Computed values

π-ErBO3; r²SCAN; hole effective mass perpendicular to the ab plane 1.4 m_0; hole effective mass along b 7.8 m_0; hole effective mass along a 16 m_0
FeSn2(BO3)2 (C2/m); r2SCAN+U+rVV10; hole effective mass along b 14 m_0; mh* (2° from c) 30 m_0
MnSbPoO6 (Cc, no. 9); r2SCAN+U; hole effective mass at 8° from [10−1] 1.9 m_0; hole effective mass along b 3.4 m_0; hole effective mass at 25° from [101] 3.9 m_0
CsRbMoSe4 (P21/m, no. 11); r2SCAN+rVV10; hole effective mass along b 0.59 m_0; mh at 4° to [100] 1.1 m_0; hole effective mass at 4° from the c* axis 20 m_0
C16H19NO (P-1); r2SCAN+rVV10; hole effective mass at 17° from [110] 17 m_0; hole effective mass at 17° from [1−10] 27 m_0
SrBiAuTe3 (P21/m); r2SCAN+rVV10; hole effective mass along b 0.25 m_0; hole effective mass along a 3.2 m_0; hole effective mass perpendicular to the ab plane 48 m_0
YPSe2S2 (P-1, no. 2); r2SCAN+rVV10; hole effective mass at 20° from [011] 1.0 m_0; hole effective mass at 14° from [11−1] 1.5 m_0; hole effective mass at 20° from [101] 3.5 m_0
PaO2Br (Cmcm, no. 63); r2SCAN+rVV10; hole effective mass along b 0.89 m_0; hole effective mass along c 1.5 m_0; hole effective mass along a 2.1 m_0